Calculated properties

## Ru(tmm)(CO)2 adsorbed on Al/Ru-terminated RuAl(110), tmm: trimethylenemethane
r²SCAN+rVV10//rev-vdW-DF2 results
remark: the same calculation in rev-vdW-DF2 missed its lab check; the slab's lower magnetic state isn't used
formation energy referenced to solid Ru and gas-phase CH4, H2O and H2: 5.73 eV

## interstitial H near the interface of SiO2 on Si0.5Ge0.5(001) strained to Si, 0.6 Å into the amorphous SiO2 from interface 1, bonded to 2 Si at charge +1, bonded to 1 Si at charge -1, Fermi level at the VBM of Si0.5Ge0.5, against H2 molecules
HSE06 results
remark: one site in one model; its rebonding leaves an atom further out short of a bond; not checked against measurements
E^f (q = 0): 1.38 eV
E^f (q = -1): 1.47 eV

## O interstitial in low-density amorphous InGaZnO4 (5.53 g/cm³), at a site where it rests at charge 0 as a peroxide ion, with O bonded to Zn at 2.00 Å, In at 2.16 Å, and O bonded to Zn at 2.06 Å, Zn at 2.11 Å, In at 2.28 Å, Fermi level at the conduction band minimum, against ½O2
HISS results
remark: a learned potential made the glass; not checked against measurements, and a related check on crystals missed; one site in one model
defect formation energy E^f[X^q] for q = 0: 0.60 eV

## SiH3SiH2 adsorbed on Si-terminated tetragonal MoSi2(112) precovered with 1.8 C6H6 per nm², 1.65 nm² cell
optB88-vdW//rev-vdW-DF2 results
remark: the same calculation in rev-vdW-DF2 missed its lab check on clean surfaces
formation energy referenced to gas-phase SiH4 and H2: -0.83 eV

## AlH2(N(CH3)3) adsorbed on Al-terminated NiAl(100)
optB88-vdW//rev-vdW-DF2 results
remark: the same calculation in rev-vdW-DF2 missed its lab check
formation energy referenced to solid Al and gas-phase CH4, NH3 and H2: 0.25 eV

## MoBr2 adsorbed on Mo(110) precovered with 6.2 Br per nm², 1.12 nm² cell
rev-vdW-DF2 results
remark: this method missed its lab check on clean surfaces
E_f [reference phases: Mo(s), HBr(g), H2(g)]: -1.32 eV
adsorption energy relative to that on the clean surface (positive = destabilized): 1.90 eV

## SiH2I adsorbed on Co/Si-terminated CoSi(100) precovered with 13.7 Si per nm², 1.17 nm² cell
RPBE//rev-vdW-DF2 results
remark: the same calculation in rev-vdW-DF2 missed its lab check on clean surfaces
E_form (ref. SiH4(g), HI(g), H2(g)): -1.17 eV
adsorption energy relative to that on the clean surface (positive = destabilized): 0.61 eV

## interstitial-type H defect near the boundary of non-crystalline ZrO2 on non-crystalline Al2O3, 1.9 Å inside a-ZrO2 from interface 2, coordinated by 1 O (q = +1) or 2 Zr (q = -1), EF = EV of a-ZrO2, H2 molecule reference
HSE06 results
remark: one site in one model; not checked against measurements
E^f (q = +1): -3.66 eV
E^f (q = -1): 4.26 eV